{"formula": "Rb3Ca2Cl7", "sg": "I4/mmm, tetragonal", "case": "-2% biaxial strain in the (110) plane", "xc": "PBEsol", "lattice strain Δd/d0 of the (110) planes [%]": 1.816}
{"formula": "AgY2Ge2", "sg": "P4/mbm, tetragonal", "case": "-1% biaxial strain in the (100) plane", "xc": "PBEsol", "remark": "doubtful: the average over energy may be far from the value at the Fermi level itself, and can even change the other way", "density of electronic states g(E) within roughly 0.2 eV on either side of the Fermi level [states/eV per atom]": 0.510}
{"formula": "WRu", "sg": "P4/mmm, tetragonal", "xc": "r2SCAN", "atomic volume [A^3/atom]": 14.8}
{"formula": "Cd2Zn2S3Se", "sg": "Pmm2", "xc": "MS2", "hole effective mass (harmonic mean over directions) [m0]": 0.375}
{"formula": "ordered AlAs0.5Sb0.5", "sg": "R3m, rhombohedral", "case": "+1.5% biaxial strain in the (0001) plane", "xc": "LDA", "remark": "without LO-TO splitting", "highest phonon wavenumber at q = 0 (without LO–TO splitting) [1/cm]": 355}
{"formula": "Co3PdSi8", "sg": "Cmmm, orthorhombic", "xc": "SevenNet-l3i5 (machine-learned potential)", "arithmetic mean of the Voigt and Reuss shear moduli [GPa]": 29.99, "Young's modulus (Voigt–Reuss–Hill average) [GPa]": 84.36}
{"formula": "3R-MoSSe", "sg": "R3m", "xc": "GFN1-xTB (tight binding)", "remark": "doubtful: it relaxed to a cell whose proportions differ from the given one's by over 8%", "atomic volume [A^3/atom]": 18.6}
{"formula": "Sn2WSiO8", "sg": "R3m, rhombohedral", "case": "at 0.5 GPa", "xc": "WC", "electron band mass [m0]": 0.57}
{"formula": "LiAg2", "sg": "P2/m", "case": "+1% uniaxial strain along [010]", "xc": "LDA", "atomic volume [A^3/atom]": 15.0}
{"formula": "Ga2AlBN4", "sg": "P3m1, trigonal", "xc": "r²SCAN+rVV10", "hole effective mass (harmonic mean over directions) [m0]": 0.815}
{"formula": "NiB", "sg": "Cmcm, orthorhombic", "xc": "PBE", "D(EF) [states/eV per atom]": 0.279, "avg. Fermi velocity vF [10⁵ m/s]": 4.688}
{"formula": "ScBiAl2O6", "sg": "R3, rhombohedral", "case": "-0.8% uniaxial strain along [0001]", "xc": "mBJ", "hole effective mass (harmonic mean over directions) [m0]": 1.775}
{"formula": "SnSi4C2Ge3", "sg": "Cm", "case": "+2% uniaxial strain along [001], other dimensions held", "xc": "GFN1-xTB (tight binding)", "density of electronic states g(E) within roughly 0.2 eV on either side of the Fermi level [states/eV per atom]": 0.027, "strain energy per atom [meV per atom]": 4.479, "uniaxial stress (tension positive) [GPa]": 3.908}
{"formula": "Nb3Co3SnGeSi2", "sg": "Pm, monoclinic", "xc": "r2SCAN", "formation energy per atom [eV atom⁻¹]": -0.23}
{"formula": "Hf2Nb3N5", "sg": "I4/mmm", "xc": "SevenNet-0 (machine-learned potential)", "formation energy per atom [eV atom⁻¹]": -1.34}
{"formula": "antifluorite Rb2Se", "xc": "GW (G₀W₀@PBE)", "calculated min. direct gap [eV]": 3.779}